Simulation summary

1. CaxPb1−xHfO3 (x = 0.5)–PbSnO3 heterointerface, (001) orientation, at the in-plane lattice constant of Ba0.5Pb0.5HfO3: a dielectric-dependent hybrid+SOC ΔE_v (first layer relative to the second layer) 0.447 eV, calculated bandgap of the first layer 4.44 eV, calculated bandgap of the second layer 2.95 eV